Calculated properties

r2SCAN gives a recoiling N atom in Si3N4 (β-Si3N4 type, primary knock-on atom on a 3-fold axis with 3 bonds to Si, simulation cell of 182 atoms at 0 K, initial velocity along [-0.17 -0.01 0.19 -1], at 70° to the vector to a bonded neighbour, aimed 1.2 Å off the N atom 3.8 Å ahead, one run at a recoil energy of 15.7 eV) (remark: not checked against measurements) a highest potential energy of any trajectory frame, referenced to the ideal crystal of 13.40 eV.
HSE06 ΔSCF on r2SCAN geometries predicts that a Ga atom (with a share of the trapped electrons; neighbours O at 1.88, 1.89 and 1.92 Å; nearest metal Ga at 2.59 Å; 1.58 Å from the defect) at an O vacancy (charge 0; the missing O was bonded to 2 Ga and 2 Zn; nearest metals Ga at 1.4 Å, Ga at 1.6 Å, Zn at 2.1 Å, Zn at 2.6 Å and Ga at 3.4 Å) in a-GaZnO (Ga:Zn = 2:1) (remark: not checked against measurements; a learned potential made the glass) has a core-electron binding energy shift ΔCEBE of Ga 2p from the Ga mean in the defect-free film of -0.47 eV.